Calculations on a surface Zn atom (bonded to 4 O; 1.3 Å below the adsorbate-free surface's top heavy atom) beside intact adsorbed SiMe3(NMe2) on hydroxylated wz-ZnO(0001) (5.6 μ-OH nm⁻²) (coverage 0.92 per nm²) with r2SCAN ΔSCF on r2SCAN+rVV10 geometries (remark: its lab check passed, but had no case like this; the slab has an unscreened polarization field; the slab's own field lowers the top's lines by roughly 0.2 eV against the substrate's; its calibration, in a metal, may not carry over; a bond of the surface opens) yield a BE(Zn 2p3/2) relative to E_vac of the surface prior to adsorption (single-line experimental calibration) of 1024.34 eV.